Calculated properties

Q: What does HSE06@PBE give for rock-salt NaH (-2.25% isotropic strain within the (001) plane)?
A: The computed electronic band gap is 4.89 eV.

Task: estimate the PBE0@PBE result for zinc-blende BP.
Answer: computed electronic band gap 2.59 eV
Measurements on it find a band gap of 2.0 eV (zinc blende).